{"formula": "transition state for diffusion of B into the stepped Mo(321) surface", "case": "1.8 B atoms per nm², between the lowest-energy site up to 2.15 Å below the surface and the lowest-energy site 2.15–4.3 Å below it", "xc": "rev-vdW-DF2", "maximum displacement of the host atoms [Å]": 0.52, "host strain energy E_strain [eV]": 2.41}
{"formula": "interstitial O in the Ir(111) subsurface", "case": "O coverage 5.2 atoms/nm² (3 per cell), most weakly bound atom at its most stable site 2.15–4.3 Å below the surface, the rest staying adsorbed", "xc": "rev-vdW-DF2", "maximum displacement d_max of any host atom in response to all O in the supercell [Å]": 0.50, "host-lattice strain energy per cell due to all O atoms [eV]": 2.43}
{"formula": "the transition state for diffusion of N into the Ni/Si-terminated NiSi(111) surface", "case": "axes b < a < c, 1.3 N atoms/nm², between its most stable site up to 2.15 Å deep and that 2.15 to 4.3 Å deep", "xc": "rev-vdW-DF2", "remark": "a whole plane shifted sideways, so it may depend on the slab's size", "maximum displacement of the host atoms [Å]": 0.97, "host strain energy E_strain [eV]": 1.54}